Computed values

r2SCAN ΔSCF on r2SCAN+rVV10 geometries predicts that a surface In atom (bonded to 5 O, and to Cl of the adsorbate; 0.8 Å below the adsorbate-free surface's top heavy atom; one of 2 alike) beside reacted SiCl4 (split into Cl3Si (on O) and Cl (on In)) on clean bixbyite In₂O₃(111) surface (coverage 0.56 per nm²) (remark: its lab check passed, but had no case like this; its calibration, in a metal, may not carry over; other products may be lower) has an In 3d5/2 binding energy (referenced to the vacuum level of the adsorbate-free surface, calibrated to one measured line) of 449.34 eV.